Within r²SCAN, Mn4Os2Zn2C in P4/mmm is found to have a largest atomic magnetic moment of 3.00 Bohr magnetons, a Js of 1.31 T, an absolute DOS spin polarization at EF of 11 % and an energy of the lowest non-ferromagnetic order relative to the ferromagnetic state of 41 meV per magnetic atom.

Nb₇Mn₄Pd₂ intermetallic in No. 12 was studied in r²SCAN, where its largest atomic magnetic moment equals 3.25 Bohr magnetons, its Js equals 0.00 T, its absolute DOS spin polarization at EF equals 0.00 % and its energy of the lowest non-ferromagnetic order relative to the ferromagnetic state equals -86 meV per magnetic atom.